{"compound": "wurtzite-structure Al₀.₆₇Sc₀.₃₃N with 18.8% cation-site occupancy by hafnium and 6.25% charge-compensating metal-site vacancies", "system": "no applied stress, one SQS realization with cell contents Al₂₀Sc₁₆Hf₉N₄₈", "method": "hybrid DFT (HSE06)", "remark": "the same calculation in r2SCAN+rVV10 missed its lab check", "electromechanical coupling factor kt² [%]": 45.1}
{"compound": "wurtzite Al0.75Sc0.25N with O on 6.25% of the anion sites and compensating vacancies on 2.08% of the cation sites", "system": "stress-free, one quasi-random Al35Sc12N45O3 cell", "method": "DFT (LDA)", "remark": "the same calculation in r2SCAN+rVV10 missed its lab check", "electromechanical coupling factor kt² [%]": 16.9}
{"compound": "wurtzite Al₀.₆₇Sc₀.₃₃N with 16.7% B on the cation sublattice", "system": "(0001) film, 0% epitaxial strain, one Al₂₄Sc₁₆B₈N₄₈ SQS supercell", "method": "DFT-PBEsol", "remark": "the same calculation in r2SCAN+rVV10 missed its lab check", "electromechanical coupling factor kt² [%]": 20.1}
{"compound": "wurtzite AlN with B on 16.7% of the cation sites", "system": "(0001) film at -1% biaxial strain, one quasi-random Al40B8N48 cell", "method": "DFT (r2SCAN)", "remark": "the same calculation in r2SCAN+rVV10 missed its lab check; functionals disagree widely", "electromechanical coupling factor kt² [%]": 0.9}
{"compound": "wurtzite ZnO with 50% Mg on the cation sublattice", "system": "(0001) film, -2% epitaxial strain, one Zn₂₄Mg₂₄O₄₈ SQS supercell", "method": "DFT (r2SCAN)", "remark": "not checked against measurements", "electromechanical coupling factor kt² [%]": 8.3}
{"compound": "wurtzite-structure Zn₀.₆₇Mg₀.₃₃O with 4.17% cation-site occupancy by hafnium and 4.17% charge-compensating metal-site vacancies", "system": "no applied stress, one SQS realization with cell contents Zn₂₈Mg₁₆Hf₂O₄₈", "method": "r2SCAN+rVV10", "remark": "not checked against measurements", "electromechanical coupling factor kt² [%]": 23.7}
{"compound": "wurtzite AlN alloyed with Ga and La at 12.5% and 12.5% of the cation sites, respectively", "system": "no applied stress, one SQS realization with cell contents Al₃₆Ga₆La₆N₄₈", "method": "DFT-PBEsol", "remark": "the same calculation in r2SCAN+rVV10 missed its lab check", "electromechanical coupling factor kt² [%]": 6.6}
{"compound": "wurtzite AlN with O on 6.25% of the anion sites and compensating vacancies on 2.08% of the cation sites", "system": "(0001) film at -2% biaxial strain, Al47N45O3 cell", "method": "DFT-PBEsol", "remark": "the same calculation in r2SCAN+rVV10 missed its lab check", "electromechanical coupling factor kt² [%]": 4.2}
{"compound": "wurtzite Zn0.67Mg0.33O with Se on 8.33% of the anion sites", "system": "stress-free, one quasi-random Zn32Mg16O44Se4 cell", "method": "DFT (r2SCAN)", "remark": "not checked against measurements", "electromechanical coupling factor kt² [%]": 10.1}
{"compound": "wurtzite AlN alloyed with Ca and Si at 8.33% and 8.33% of the cation sites, respectively", "system": "(0001) film, +3% epitaxial strain, one Al₄₀Ca₄Si₄N₄₈ SQS supercell", "method": "DFT-PBEsol", "remark": "the same calculation in r2SCAN+rVV10 missed its lab check", "electromechanical coupling factor kt² [%]": 17.5}
{"compound": "wurtzite AlN with 4.17% Y on the cation sublattice", "system": "no applied stress, one SQS realization with cell contents Al₄₆Y₂N₄₈", "method": "DFT (r2SCAN)", "remark": "the same calculation in r2SCAN+rVV10 missed its lab check", "electromechanical coupling factor kt² [%]": 7.3}
{"compound": "wurtzite GaN with 16.7% Sc on the cation sublattice", "system": "(0001) film, -2% epitaxial strain, one Ga₄₀Sc₈N₄₈ SQS supercell", "method": "DFT (LDA)", "remark": "not checked against measurements", "electromechanical coupling factor kt² [%]": 1.7}
{"compound": "wurtzite Al₀.₇₅Sc₀.₂₅N with 16.7% Gd on the cation sublattice", "system": "no applied stress, one SQS realization with cell contents Al₂₈Sc₁₂Gd₈N₄₈", "method": "hybrid DFT (HSE06)", "remark": "the same calculation in r2SCAN+rVV10 missed its lab check", "electromechanical coupling factor kt² [%]": 17.9}
{"compound": "wurtzite GaN alloyed with Ca and Zr at 25% and 25% of the cation sites, respectively", "system": "no applied stress, one SQS realization with cell contents Ga₂₄Ca₁₂Zr₁₂N₄₈", "method": "DFT (LDA)", "remark": "not checked against measurements", "electromechanical coupling factor kt² [%]": 26.8}
{"compound": "wurtzite AlN alloyed with Ca and Zr at 16.7% and 16.7% of the cation sites, respectively", "system": "(0001) film, +2% epitaxial strain, one Al₃₂Ca₈Zr₈N₄₈ SQS supercell", "method": "DFT (r2SCAN)", "remark": "the same calculation in r2SCAN+rVV10 missed its lab check", "electromechanical coupling factor kt² [%]": 16.2}
{"compound": "wurtzite AlN alloyed with Li and Ta at 4.17% and 4.17% of the cation sites, respectively", "system": "no applied stress, one SQS realization with cell contents Al₄₄Li₂Ta₂N₄₈", "method": "r2SCAN+rVV10", "remark": "this method missed its lab check", "electromechanical coupling factor kt² [%]": 9.4}
{"compound": "wurtzite ZnO alloyed with Li and In at 8.33% and 8.33% of the cation sites, respectively", "system": "no applied stress, one SQS realization with cell contents Zn₄₀Li₄In₄O₄₈", "method": "DFT (LDA)", "remark": "not checked against measurements; the gap is narrow, which makes responses unsure", "electromechanical coupling factor kt² [%]": 8.2}
{"compound": "wurtzite AlN alloyed with Mg and Hf at 8.33% and 8.33% of the cation sites, respectively", "system": "(0001) film, -3% epitaxial strain, one Al₄₀Mg₄Hf₄N₄₈ SQS supercell", "method": "DFT-PBEsol", "remark": "the same calculation in r2SCAN+rVV10 missed its lab check", "electromechanical coupling factor kt² [%]": 5.1}
{"compound": "hexagonal wurtzite AlN having Mg on 6.25% of its cation sites and compensating vacancies on 2.08% of its N sites", "system": "no applied stress, one SQS realization with cell contents Al₄₅Mg₃N₄₇", "method": "r2SCAN+rVV10", "remark": "this method missed its lab check", "electromechanical coupling factor kt² [%]": 8.6}
{"compound": "wurtzite GaN with 50% Lu on the cation sublattice", "system": "no applied stress, one SQS realization with cell contents Ga₂₄Lu₂₄N₄₈", "method": "hybrid DFT (HSE06)", "remark": "not checked against measurements", "electromechanical coupling factor kt² [%]": 20.8}
{"compound": "wurtzite AlN alloyed with Be and Ge at 4.17% and 4.17% of the cation sites, respectively", "system": "no applied stress, one SQS realization with cell contents Al₄₄Be₂Ge₂N₄₈", "method": "r2SCAN+rVV10", "remark": "this method missed its lab check", "electromechanical coupling factor kt² [%]": 6.1}
{"compound": "wurtzite GaN with Mg on 12.5% of the cation sites and Ti on 12.5% of the cation sites", "system": "stress-free, one quasi-random Ga36Mg6Ti6N48 cell", "method": "DFT-PBEsol", "remark": "not checked against measurements", "electromechanical coupling factor kt² [%]": 3.4}
{"compound": "wurtzite GaN alloyed with Mg and Si at 8.33% and 8.33% of the cation sites, respectively", "system": "(0001) film, 0% epitaxial strain, one Ga₄₀Mg₄Si₄N₄₈ SQS supercell", "method": "r2SCAN+rVV10", "remark": "not checked against measurements", "electromechanical coupling factor kt² [%]": 1.8}
{"compound": "wurtzite AlN with Mg on 2.08% of the cation sites and O on 2.08% of the anion sites", "system": "no applied stress, one SQS realization with cell contents Al₄₇MgN₄₇O", "method": "hybrid DFT (HSE06)", "remark": "the same calculation in r2SCAN+rVV10 missed its lab check", "electromechanical coupling factor kt² [%]": 7.4}
{"compound": "wurtzite Al₀.₇₅Sc₀.₂₅N with 4.17% Gd on the cation sublattice", "system": "no applied stress, one SQS realization with cell contents Al₃₄Sc₁₂Gd₂N₄₈", "method": "DFT (LDA)", "remark": "the same calculation in r2SCAN+rVV10 missed its lab check", "electromechanical coupling factor kt² [%]": 18.4}
{"compound": "wurtzite Zn₀.₆₇Mg₀.₃₃O with 8.33% Sr on the cation sublattice", "system": "no applied stress, one SQS realization with cell contents Zn₂₈Mg₁₆Sr₄O₄₈", "method": "DFT (LDA)", "remark": "not checked against measurements", "electromechanical coupling factor kt² [%]": 15.4}
{"compound": "wurtzite Al0.75Sc0.25N with O on 6.25% of the anion sites and compensating vacancies on 2.08% of the cation sites", "system": "(0001) film at 0% biaxial strain, one quasi-random Al35Sc12N45O3 cell", "method": "DFT (r2SCAN)", "remark": "the same calculation in r2SCAN+rVV10 missed its lab check", "electromechanical coupling factor kt² [%]": 13.1}
{"compound": "wurtzite AlN alloyed with Zn and Ti at 8.33% and 8.33% of the cation sites, respectively", "system": "(0001) film, -3% epitaxial strain, one Al₄₀Zn₄Ti₄N₄₈ SQS supercell", "method": "DFT (LDA)", "remark": "the same calculation in r2SCAN+rVV10 missed its lab check", "electromechanical coupling factor kt² [%]": 3.6}
{"compound": "wurtzite AlN with 8.33% In on the cation sublattice", "system": "(0001) film, 0% epitaxial strain, one Al₄₄In₄N₄₈ SQS supercell", "method": "DFT (r2SCAN)", "remark": "the same calculation in r2SCAN+rVV10 missed its lab check", "electromechanical coupling factor kt² [%]": 5.9}
{"compound": "wurtzite Al0.67Sc0.33N with Zn on 8.33% of the cation sites and Si on 8.33% of the cation sites", "system": "stress-free, one quasi-random Al24Sc16Si4Zn4N48 cell", "method": "r2SCAN+rVV10", "remark": "this method missed its lab check", "electromechanical coupling factor kt² [%]": 19.9}
{"compound": "wurtzite GaN alloyed with Li and Nb at 4.17% and 4.17% of the cation sites, respectively", "system": "no applied stress, one SQS realization with cell contents Ga₄₄Li₂Nb₂N₄₈", "method": "DFT (LDA)", "remark": "not checked against measurements", "electromechanical coupling factor kt² [%]": 2.2}
{"compound": "wurtzite AlN alloyed with Ca and Zr at 8.33% and 8.33% of the cation sites, respectively", "system": "(0001) film, -2% epitaxial strain, one Al₄₀Ca₄Zr₄N₄₈ SQS supercell", "method": "DFT-PBEsol", "remark": "the same calculation in r2SCAN+rVV10 missed its lab check", "electromechanical coupling factor kt² [%]": 5.4}